Calculated properties

1. the transition state of the gas-phase abstraction SiH2Cl2 + SiH3 → SiH2Cl + SiH3Cl, doublet path: ωB97X-D3(BJ) imaginary frequency magnitude 110 cm-1, length of the additional Si–Si bond between the two reactants 2.55 angstrom, silicon–silicon Mayer bond order for the additional bond joining the two reactants 0.55, Hirshfeld partial charge summed over the first reactant's atoms -0.09 e, net spin population (α − β) on the first reactant moiety 0.65